Calculated properties

With HSE06 hybrid DFT, we obtain for a Si atom (bonded to 4 O at 1.60 to 1.62 Å; 6.0 Å into the amorphous SiO2 from the interface) in a stack of SiO2 on (001) silicon (model 4) (remark: one small model of the interface) a silicon partial atomic charge (IAO scheme, ground state) of 1.86 e. With HSE06 hybrid DFT, we obtain for a Si atom (bonded to 2 O at 1.61 to 1.66 Å, 1 N at 1.75 Å and 1 Si at 2.45 Å; 1.4 Å from the defect's centre; 1.3 Å into the amorphous SiO2 from the interface at the Si face (0001) of 4H-SiC) at an O vacancy (charge 0; 0.9 Å into the amorphous SiO2 from the interface at the Si face (0001) of 4H-SiC) in a stack of nitrided 4H-SiC/SiO2 stack with (0001) and (000-1) interfaces (remark: one small model of the interface) a silicon partial atomic charge (IAO scheme, ground state) of 1.33 e. Calculations on a Si atom (bonded to 3 O at 1.62 to 1.63 Å and 1 Si at 2.55 Å; 1.3 Å from the defect's centre; 5.3 Å into the amorphous SiO2 from the interface) at an O vacancy (charge 0; 5.5 Å into the amorphous SiO2 from the interface) in a stack of SiO2/Si0.75Ge0.25(110) strained to Si with HSE06 hybrid DFT (remark: one small model of the interface) yield a silicon partial atomic charge (IAO scheme, ground state) of 1.43 e.